First-principles data

formula	system	method	remark	C_Q(¹¹⁵In) [MHz]	EFG asymmetry parameter η
amorphous In-Ga oxide (In:Ga = 2:1)	In atom (with a share of the trapped electrons; neighbours O at 2.13, 2.19, 2.21 and 2.39 Å; nearest metal Ga at 2.86 Å; 1.9 Å from the defect) at an O vacancy (charge 0; the missing O was bonded to 2 In and 1 Ga; nearest metals Ga at 1.6 Å, In at 1.9 Å, In at 2.6 Å, Ga at 3.1 Å and In at 3.6 Å)	HSE06 on r2SCAN geometries	such values missed their lab check, which had only other elements; a learned potential made the glass; the sign means little, as η is near 1	-222	0.90